At the DFT (PBEsol) level, GaAlNP (P3m1) (remark: doubtful) shows a C44 of 52.53 GPa, a Voigt-Reuss-Hill Poisson ratio ν_VRH of 0.292, an estimated Vickers hardness (empirical correlation) of 8.602 GPa, a polycrystalline longitudinal elastic wave velocity v_l of 7.044 km/s, a polycrystalline transverse sound velocity of 3.815 km/s and a θ_D from elastic constants of 513.6 K.
At the PET-MAD-S 1.6 (machine-learned potential) level, trigonal PbSiGe₂ (P3m1) shows a C44 of 24.76 GPa.
At the DFT (PBEsol) level, NaLaPb2O6 (P4/mmm) shows a C44 of 33.92 GPa, a Voigt-Reuss-Hill Poisson ratio ν_VRH of 0.321, a polycrystalline longitudinal elastic wave velocity v_l of 4.953 km/s, a polycrystalline transverse sound velocity of 2.541 km/s and a θ_D from elastic constants of 344.2 K.
According to PET-OMAD-S (machine-learned potential), trigonal In₃GaSb₄ (P3m1) has a C44 of 17.37 GPa.